Computed values

When a hydrogen–strontium defect pair (H_i–Sr_Hf) in monoclinic hafnium oxide (net spin 1 μB at charge +2 and 0 μB at charge +1, in a metastable form at charge +1) is calculated with DD-r²SCAN, the mass-weighted structural difference ΔQ = (Σ m_i ΔR_i²)^½ between charge states +2 and +1 is 3.51 amu^½ Å and the max. atomic displacement, +2/+1 is 0.17 Å.